DFT results

* delta-TiH2 in Fm-3m, (111) surface, 10.1 Å film: DFT (LDA) work function 4.50 eV
* (100) ZrMoO4 surface in Cmmm, 13.4 Å thick: DFT-r2SCAN work function 5.06 eV